Simulation summary

monoclinic NiPt3Ti4Si8 [Pm, #6], -1% uniaxial strain along [001] by PBE → density of states N(E) averaged over approximately E_F ± 0.4 eV 0.584 states/eV per atom, E_strained − E_unstrained 0.578 meV atom⁻¹, σ (uniaxial, tension positive) -1.339 GPa
Hf2Ti3VN6 [Cm] by r2SCAN → density of states N(E) averaged over approximately E_F ± 0.4 eV 0.389 states/eV per atom
orthorhombic NbTa6C7 [Immm, #71], +2% biaxial strain in the (010) plane by LDA → density of states N(E) averaged over approximately E_F ± 0.4 eV 0.340 states/eV per atom
monoclinic Ti2NbHf3N6 [C2/m, #12] by LDA → density of states N(E) averaged over approximately E_F ± 0.4 eV 0.420 states/eV per atom